Simulation summary

Compound & System & Functional & Remark & Result \\
\hline
cleavage of the Si–O bond of a Si(OH)$_2$-O unit in the ring cluster Si(OH)$_2$O(SiH$_2$O)$_4$ (modelling SiO$_2$) by HF$_2$⁻ in aqueous solution & 3 further explicit waters, etchant at 1 mol/L, associative path & LC-ωPBE-D3(BJ)/SMD//B3LYP-D4 & this method missed its lab check; no saddle was found, so a constrained structure stands in for it & free energy of the second transition state (Si–O bond breaking and hydrogen transfer) with respect to the isolated reactants at 25 °C 45.7 kJ/mol \\
Ga substituting for As near the interface of Al$_2$O$_3$ on In$_{0.5}$Ga$_{0.5}$As(110) & 3.1 Å into the In0.5Ga0.5As from interface 1, the upper (110) face of In0.5Ga0.5As against Al2O3, at a site bonded to 2 Ga + 2 In & HSE06 & one site in one model; one charge is only metastable; this method missed its lab check & (-1/-2) charge transition level above the VBM of amorphous Al$_2$O$_3$ 4.83 eV; trap depth below the conduction band of amorphous Al$_2$O$_3$, -1/-2 transition 0.61 eV \\
gaseous GaCl2(NSi2H6) & name: dichloro(disilylamido)gallium & G0W0@ωB97X-D3(BJ)//ωB97X-D3(BJ) & not checked against measurements & binding energy of occupied level 14, counted from the highest, with levels of like energy grouped 18.7 eV; binding energy of occupied level 15, counted from the highest, with levels of like energy grouped 24.8 eV; binding energy of occupied level 16, counted from the highest, with levels of like energy grouped 25.2 eV; binding energy of occupied level 17, counted from the highest, with levels of like energy grouped 25.9 eV; binding energy of occupied level 18, counted from the highest, with levels of like energy grouped 27.8 eV; binding energy of occupied level 19, counted from the highest, with levels of like energy grouped 27.8 eV \\
unsupported 6-cation-layer Hf$_{0.5}$Zr$_{0.5}$O$_2$ (110) slab cleaved from the tetragonal P42/nmc phase & indexed on a 3.6 × 3.6 × 5.2 Å cell, Hf and Zr in alternate planes, with 1 H2O taken up on each face per 26 Å² cell & HSE06 on r²SCAN+rVV10 geometries & not checked against measurements; the bare film is only metastable; it may have no barrier to the lower form; sensitive to the arrangement of H; only metastable & change in ionization potential relative to the bare film (from the bulk VBM, averaged over both surfaces) -0.98 eV \\
lateral Ta transport along the coincidence interface of the (111) face of Rh with the Si-terminated (111) face of 3C-SiC & matched at 4:3 surface cells, rotated by 30°, SiC strained by 0.7% and 0.7% & PBEsol & the same calculation in r2SCAN missed its lab check; an idealized interface & E(substitutional Ta) − E(most stable Ta state there) 0.00 eV; relative energy of the substitutional Ta–vacancy pair on Rh sites, referenced to the most stable Ta state there 1.43 eV \\
surface reaction CH$_3$NH$_2$* → CH$_2$NH$_2$* + H* over θ-CuAl$_2$(101) (Al/Cu termination) & - & r²SCAN+rVV10//rev-vdW-DF2 & not checked against measurements & Δ$_r$E for separately adsorbed species 0.22 eV \\
AlN & germanium-for-aluminum substitution next to a zinc-for-aluminum substitution (Ge$_\text{Al}$–Zn$_\text{Al}$), charge 0, atom: Zn with 4 N at 2.00 to 2.06 Å, part of the defect & PBEsol ΔSCF on r²SCAN geometries & such values missed their lab check, which had only other elements & Zn 2p core-level binding energy shift relative to substitutional Zn on the Al site in charge state -1 0.55 eV \\
amine-functionalized monoclinic HfO$_2$(001) (3.8 bridging NH$_2$ per nm², 3.8 bridging OH per nm²) & band of the bend of OH bonded to two Hf (the higher in wavenumber of 2 such; 3 modes per cell) at the reacting site before the step N-H* + MoO2Cl2 → N-MoO2Cl* + HCl, 1.1 nm² cell & PBEsol & not checked against measurements & I$_{IR}$ per cell (E ⊥ surface) 1.0 km/mol \\